* Ga3AlP4 (P-43m), Sb on Ga's site, an ordered alloy: DD-RSH-CAM shortest Sb–P separation, defect charge +2 2.47 angstrom, displacement of Sb from the lattice site in charge state +2 0.00 angstrom, shortest Sb–P separation, defect charge +1 2.55 angstrom, displacement of Sb from the lattice site in charge state +1 0.02 angstrom, shortest Sb–P separation, defect charge 0 2.58 angstrom, displacement of Sb from the lattice site in charge state 0 0.19 angstrom